First-principles data

With r2SCAN+U, we obtain for Ag2CoAlF7 [P-1, triclinic] (remark: has imaginary modes) a lowest phonon frequency ω_min (imaginary shown as negative) of -19 1/cm, an upper limit of the phonon spectrum of 678 1/cm and a highest zone-center longitudinal optical phonon frequency of 672 1/cm.
With r2SCAN, we obtain for LaOBr [P4/nmm, tetragonal] a frequency of the highest polar LO mode of 528 1/cm.
Calculations on Sc2GeBr2 [R-3m, rhombohedral] with r2SCAN+rVV10 yield an arithmetic mean of the phonon frequencies of 160 1/cm, a Debye temperature θD from the average phonon frequency of 306 K, a width of the widest forbidden frequency range between phonon bands of 0 1/cm, a zero-point energy of 29.7 meV/atom and a cV(298 K) of 0.366 kJ/(kg K).
Calculations on RbCa(CO3)F [P-62m] with r2SCAN (remark: without LO-TO splitting) yield a highest-frequency Γ mode without LO–TO splitting of 1499 1/cm.